- α-Al2O3 (1-102) surface without adsorbates, etch step *OH + *OH → *O + H2O(g) (H2O forming from OH and a neighbouring OH; once the site has reacted with 2 HF), 1.22 nm² surface cell: r²SCAN+rVV10 O-H distance at the transition state (a bond that the reaction forms) 1.11 Å, oxygen–hydrogen separation in the transition state for the bond that breaks 1.42 Å, O-Al distance at the transition state (a bond that the reaction breaks, shortest of 3) 1.87 Å, O-Al distance at the transition state (a bond that the reaction breaks, longest of 3) 2.96 Å, lower bound for the imaginary wavenumber at the transition state 438 cm-1
- pristine (111) facet of bixbyite-phase In2O3, etch step *OH + *OH → *O + H2O(g) (H2O forming from OH and a neighbouring OH; once the site has reacted with 2 HBr), 1.78 nm² surface cell: r²SCAN+rVV10 O-H distance at the transition state (a bond that the reaction forms) 1.09 Å, oxygen–hydrogen separation in the transition state for the bond that breaks 1.45 Å, O-In distance at the transition state (a bond that the reaction breaks, shortest of 3) 2.38 Å, O-In distance at the transition state (a bond that the reaction breaks, longest of 3) 3.80 Å, lower bound for the imaginary wavenumber at the transition state 227 cm-1